We ran r2SCAN-L on Ta2V3Ni (space group R-3m) and found that its average DOS within approximately ±0.4 eV of the Fermi level is 1.140 states/eV per atom. When Sc4InN3 (space group P63/mmc) is calculated with r2SCAN+rVV10, the average DOS within approximately ±0.4 eV of the Fermi level is 0.245 states/eV per atom. We ran DFT (LDA) on the Co_Ir defect in Y₃Ir₂Pd (space group Cmmm) (25% Co doping) and found that its average DOS within approximately ±0.4 eV of the Fermi level is 0.569 states/eV per atom, its spin polarization around the Fermi energy is -5.74 %, its net magnetic moment of the simulation cell (spin only) is 0.305 μ_B and its maximum local spin moment is 0.423 μ_B. We ran hybrid DFT (HSE06) on the Sn_Sb⁰ defect in MnSnSb₂O₈ (space group Cmmm) (supercell size: 24 atoms) (remark: not the ground state) and found that its average DOS within approximately ±0.4 eV of the Fermi level is 0.026 states/eV per atom, its spin polarization around the Fermi energy is 93.94 %, its net magnetic moment of the simulation cell (spin only) is 9 μ_B and its maximum local spin moment is 4.355 μ_B. When Hf₆In₂N (space group Fm3̄m) is calculated with HSE12s, the average DOS within approximately ±0.4 eV of the Fermi level is 0.654 states/eV per atom. We ran hybrid DFT (HSE06) on the In_Zn defect in Zr₃Zn₄Se (space group I4/mcm) (substituted fraction x = 1/16) and found that its average DOS within approximately ±0.4 eV of the Fermi level is 0.415 states/eV per atom. We ran DFT (LDA) on Zr₃Ti₄NiSi₈ (space group Pm) (remark: doubtful: the average over energy may be far from the value at the Fermi level itself, and can even change the other way) and found that its average DOS within approximately ±0.4 eV of the Fermi level is 0.496 states/eV per atom. We ran DFT (r2SCAN) on Ta₄Pt₄Si₃Ge (space group Pm) and found that its average DOS within approximately ±0.4 eV of the Fermi level is 0.462 states/eV per atom and its energy relative to the composition-weighted average of TaPtSi and TaPtGe in their Pnma forms is -4.025 meV atom⁻¹. We ran DFT (r2SCAN) on Mn₂FePtNiPd₇ (space group Cm) and found that its average DOS within approximately ±0.4 eV of the Fermi level is 0.614 states/eV per atom, its spin polarization around the Fermi energy is -34.82 %, its maximum local spin moment is 4.173 μ_B and its energy relative to the composition-weighted average of Mn₂FePtNi₈ and Mn₂FePtPd₈ in their Cm forms is 11.22 meV atom⁻¹. We ran hybrid DFT (HSE06) on the C_O defect (next to 2 Sb) in Ba₃AlSb₂O₉ (space group P3̄m1) (substituted fraction x = 1/18) and found that its average DOS within approximately ±0.4 eV of the Fermi level is 0.057 states/eV per atom. When a neutral Al-on-Ti antisite in TiCu2Al (space group P2/m) (36-atom cell) is calculated with SOGGA, the average DOS within approximately ±0.4 eV of the Fermi level is 0.754 states/eV per atom. We ran DFT-PBEsol on the V_Fe⁰ defect in FePtNi₂ (space group I4/mmm) (supercell size: 32 atoms) and found that its average DOS within approximately ±0.4 eV of the Fermi level is 1.051 states/eV per atom, its spin polarization around the Fermi energy is -46.16 %, its net magnetic moment of the simulation cell (spin only) is 34.13 μ_B and its maximum local spin moment is 2.981 μ_B.